crystal, symmetry, method, result
Cu2 Pt3 Sr1, #191, DFT-r2SCAN, "abs. cross section per particle volume (small sphere in water, 400–700 nm) 16 μm²/μm³; abs. cross section per particle volume (small sphere in water, 700–1350 nm) 3.5 μm²/μm³"
Ga1 Ge1 Pd6 Sr2, #12, DFT-r2SCAN, "Drude plasma frequency 3.40 eV; v_F,rms 5.44 ×10⁵ m/s; ρ·λ 24.9 ×10⁻¹⁶ Ω m²; minimum plasma energy ħω_p 3.02 eV; largest principal plasma frequency 3.83 eV; resistivity × MFP along the best axis 20.2 ×10⁻¹⁶ Ω m²"
Al1 Co1 O6 Te1, #15, r2SCAN+U shifted to the HSE06 gap, long-wavelength refractive index 2.19; electronic part of the relative permittivity (ε_el) 4.80; refractive index at 589 nm 2.47; zero-frequency electronic birefringence Δn(0) 0.047; birefringence (λ = 589 nm) 0.156; photon energy hν at the 1 per micron onset of direct absorption 2.38 eV
Ca1 Rh5 Y4, #123, DFT-r2SCAN, bulk modulus K 103 GPa